Computed values

β-phase Si3N4(0001) at coverages of 6.0 NH2 nm⁻² and 6.0 NH nm⁻², reaction N-SiHCl2* + N → N-SiCl2* + NH (hydrogen abstraction by a radical; following N-H* + SiHCl3 → N-SiHCl2* + HCl; the grafted Si is bonded to one NH of the surface), simulation cell of area 1.50 nm² by r2SCAN+rVV10 (remark: charges from the smooth valence density) -> q_Bader(reacting Si) at the TS 2.45 e, q_Bader(reacting H) at the TS -0.05 e, q_Bader(reacting N) at the TS -0.24 e
α-cristobalite SiO2(101) with 4.9 Si-CH3 per nm², etch step (*O)3Si(CH3) + HF(g) → (*O)2SiF(CH3) + *OH (HF breaking the Si-O back bond), in-plane cell area of 1.63 nm² by r2SCAN+rVV10 (remark: the saddle covers only a later part of the step; charges from the smooth valence density) -> net Bader charge on the Si atom involved in the reaction at the transition state 3.13 e, net Bader charge on the O atom involved in the reaction at the transition state -1.49 e, net Bader charge on the F atom involved in the reaction at the transition state -0.86 e, net Bader charge on the H atom involved in the reaction at the transition state 0.69 e
H-covered 4H-SiC(11-20), reaction Cl(g) + H* → HCl(g) (abstraction by a radical) at a surface Si atom, 1.07 nm² cell by r2SCAN+rVV10 (remark: other bonds change too) -> net Bader charge of the reacting Si atom at the saddle point 2.81 e, net Bader charge of the reacting H atom at the saddle point -0.45 e, net Bader charge of the reacting Cl atom at the saddle point -0.60 e